DFT results

* K-for-W substitution in amorphous W$_{50}$Si$_{20}$N$_{30}$, unweighted average over sites: r²SCAN (remark: a learned potential made the glass) Bader charge of K 0.64 e, QTAIM atomic volume of K 13.7 Å^3, magnetic moment of the potassium atom, m(K) 0 μB, shortest interatomic distance from K 2.39 angstrom
* Ti$_{3}$SiC$_{2}$ (P6$_{3}$/mmc), K diffusion by exchange with a vacancy, occupying the Si lattice site, associated with a missing Si atom: r²SCAN QTAIM charge of K in the ground-state configuration 0.45 e, local magnetic moment on K in the most stable configuration 0 μB, ΔV$_{rel}$ (ground state) 11.6 Å^3, d$_{min}$(K-Ti) in the lowest-energy configuration 2.81 angstrom, d$_{min}$(K-Si) in the lowest-energy configuration 3.12 angstrom, d$_{min}$(K-C) in the lowest-energy configuration 3.58 angstrom
* K on Ti's site in amorphous Ti38B25N37, mean over sites: r²SCAN (remark: a learned potential made the glass) Bader charge of K 0.69 e, QTAIM atomic volume of K 14.3 Å^3, magnetic moment of the potassium atom, m(K) 0 μB, shortest interatomic distance from K 2.40 angstrom
* ZrC (Fm$\bar{3}$m), K diffusion by exchange with a vacancy, occupying the Zr lattice site, associated with a missing Zr atom: r²SCAN QTAIM charge of K in the ground-state configuration 0.64 e, local magnetic moment on K in the most stable configuration 0 μB, ΔV$_{rel}$ (ground state) 3.6 Å^3, d$_{min}$(K-C) in the lowest-energy configuration 2.61 angstrom, d$_{min}$(K-Zr) in the lowest-energy configuration 3.15 angstrom